Calculated properties

| compound | symmetry | functional | lowest zone-centre optic mode frequency (negative when imaginary) [cm⁻¹] |
|---|---|---|---|
| TiTaMnNi | F$\bar{4}$3m, No. 216 | r²SCAN | 176.5 |